Simulation summary

intermetallic La3Pd6Zn2Al, slab model of the (10-10) surface, thickness ≈ 10 Å, indices referred to the ordered cell, Y substituted for the outermost La
functional: r²SCAN
remark: doubtful: the cells may differ in a second way, such as a distortion that only some of them made, so their differences needn't come from the stated change
work function: 4.05 eV

intermetallic Ca2LaCu4Ga2 (C2/m, no. 12)
functional: GGA-PBEsol
lowest optical phonon at the zone centre (negative if imaginary): 62.55 cm⁻¹

Nb2W2S7Te (P3m1), Sb substituting for W (site 2 of 2), 1 in 6
functional: rVV10
substitution energy: 3.73 eV

yttrium zinc nitride (YZn3N3) (P63/mmc, no. 194), As substitutional on N (6-fold site), 1 out of 18
functional: HSE06
lattice constant a: 3.438 Å
lattice constant c: 17.45 Å
mean distance from the doped site to its 6 nearest neighbours: 2.563 Å
change in volume per atom: 3.244 %

Mg4LaIr2 (P42/mnm), (001) surface, 10.0 Å film
functional: PET-OMat-S (machine-learned potential)
surface energy: 1.09 J/m²

VP2S6 (R3), sheet, 2 layers
functional: rVV10
cleavage energy: 0.36 J/m²

orthorhombic PtSi, Cd substitutional on Si, 1 out of 16
functional: LDA
remark: doubtful: it includes the strain energy of another functional's geometry
substitution energy: 0.52 eV

intermetallic TaCo2Ni(1 0 0) (I-4m2, no. 119), d_slab = 9.0 Å
functional: HSE06
density of states within about 0.2 eV of the Fermi level: 0.279 states/eV per atom
spin polarisation near the Fermi level: -6.75 %
largest spin moment on one atom: 1.990 μB

Ba2SrCaO4 (P2/m)
functional: GGA-PBEsol
theoretical widest gap near the Fermi level: 2.257 eV
theoretical gap between filled and empty levels: 2.257 eV

intermetallic HfRh4Ga3 (P4/mmm, no. 123), neutral vacant Ga site (site 3 of 3), 32-atom cell, chemical potentials of the pure elements
functional: HSE06
remark: doubtful: it includes the strain energy of another functional's geometry
formation energy: 1.72 eV

Zr5Te4 (I4/m), Se substituting for Te, 1 in 12
functional: HSE06
density of states within about 0.4 eV of the Fermi level: 0.524 states/eV per atom

barium osmium iron oxide (BaOsFeO6) (P312, no. 149), neutral vacant O site, 27-atom cell, chemical potentials of the pure elements
functional: GGA-PBEsol
remark: doubtful
formation energy: 2.94 eV

scheelite-type USiO4
functional: GGA-PBEsol
largest spin moment on one atom: 1.667 μB

černýite (Cu2CdSnS4)
functional: revM06
theoretical gap between filled and empty levels: 2.675 eV

CrWCN (P3m1), (11-20) surface, 4.2 Å film
functional: optB86b-vdW
magnetic moment: 0.09 μB per atom

ordered MgAl1.5Ga0.5Te4 (C2, no. 5)
functional: GGA-PBEsol
formation energy: -0.50 eV per atom

intermetallic Sc3Pd2Al3Ga (P-6, no. 174)
functional: SevenNet-0 (machine-learned potential)
formation energy: -0.81 eV per atom

SnSi6CGe6 (Cm, no. 8), P substitutional on Ge (site 6 of 6), 1 out of 18
functional: r²SCAN
density of states within about 0.4 eV of the Fermi level: 0.057 states/eV per atom

palladium platinum arsenide (PdPtAs4) (P21/c, no. 14), (0 0 1) surface, d_slab = 6.0 Å
functional: PET-OMAD-S (machine-learned potential)
surface energy: 0.95 J/m²

Pd3PtCu4 (Im-3m)
functional: r2SCAN+SOC
volume: 13.3 Å³ per atom

ordered Sn0.4Si0.2Ge0.4 (Cm, no. 8), P substitutional on Ge (next to 1 Ge, 1 Si and 2 Sn), 6.25% P-doped
functional: r2SCAN+rVV10
density of states within about 0.4 eV of the Fermi level: 0.162 states/eV per atom

tin germanide (SnGe5) (P21/m, no. 11)
functional: r2SCAN+rVV10
density of states within about 0.4 eV of the Fermi level: 0.044 states/eV per atom

Ag2HgSnS2Te2 (C2, no. 5)
functional: r²SCAN
theoretical gap between filled and empty levels: 0.145 eV

CaNiAsN(1 0 0) (P4/nmm, no. 129), d_slab = 5.5 Å
functional: HSE06
density of states within about 0.2 eV of the Fermi level: 0.257 states/eV per atom